According to r²SCAN+rVV10, the 16-formula-unit anatase TiO2 cell containing 1 substitutional Pb_Ti and 2 interstitial H_i (relaxed to zero stress, lowest-energy configuration sampled, SG C2) (remark: not checked against measurements) has a shortest crystallographic axis length of 3.765 angstrom, a middle lattice parameter of 3.765 angstrom, a maximum cell edge length, max(a, b, c) of 10.102 angstrom, a volume per formula unit of 35.80 Å^3 and a largest atomic shift from an ideal position of 0.90 angstrom.